O-precovered Ru(0001) (0.25 ML, hcp sites, 2×2), surface Ru atom (bonded to O and 9 Ru, and to I of the adsorbate; 1.1 Å below the adsorbate-free surface's top heavy atom; one of 3 alike) beside reacted HI (split into I (on Ru) and H (on Ru)), adsorption density 0.99 nm⁻²; r2SCAN+rVV10 (remark: other products may be lower); bonded Ru–O distance 2.02 Å; shortest Ru–Ru bond 2.59 Å; longest Ru–Ru bond 2.82 Å; r(Ru_surf–I_ads) 2.74 Å